First-principles data

## Co<sub>2</sub>OTe (P3m1, No. 156)
PBEsol results
a-axis length: 3.419 Å
length of lattice vector c: 5.798 Å
density: 7.398 g/cm3
⟨d<sub>NN</sub>⟩: 2.007 Å

## NiAs-type molybdenum mononitride (P6<sub>3</sub>/mmc, No. 194)
PBEsol results
a-axis length: 2.827 Å
length of lattice vector c: 5.639 Å
density: 9.356 g/cm3
⟨d<sub>NN</sub>⟩: 2.157 Å
measured: MoN (hexagonal): density = 9.18 g/cm³ (theoretical (full) density)

## Au<sub>2</sub>BiO<sub>4</sub>Sc (P-3m1, No. 164), (0001) plane strained biaxially by -1.5%
r2SCAN results
a-axis length: 3.389 Å
density: 9.432 g/cm3
⟨d<sub>NN</sub>⟩: 2.090 Å
minimum first-shell distance around Sc: 2.169 Å
maximum distance from Sc to its first-shell neighbors: 2.169 Å
lattice strain Δd/d<sub>0</sub> of the (0001) planes: 1.127 %

## N<sub>2</sub>TaV (P-6, No. 174), uniaxial [1-100] strain of +1.5%
PBE results
a-axis length: 5.134 Å
length of lattice vector c: 5.632 Å
density: 10.18 g/cm3
⟨d<sub>NN</sub>⟩: 2.019 Å
minimum first-shell distance around V: 1.926 Å
maximum distance from V to its first-shell neighbors: 2.102 Å